DFT results

Formula, Case, Theory, Remark, Maximum Gibbs energy rise from the reactants or any minimum to a later transition state at 80 °C [kJ/mol], log10 of the per-bond transition state theory rate in s⁻¹ at 80 °C with 1 M preformed etchant complex
aqueous Ge-O scission with the HF/H3O⁺ pair as the etchant (GeH2(SiH3)-OH cluster for SiGe), "microsolvated by 3 additional H2O, c(preassociated etchant) = 1 mol/L, associative path", ωB97M-V/SMD//B3LYP-D4, "this method missed its lab check; the change with temperature is unreliable; rough, as its top isn't a saddle", 34.6, 7.8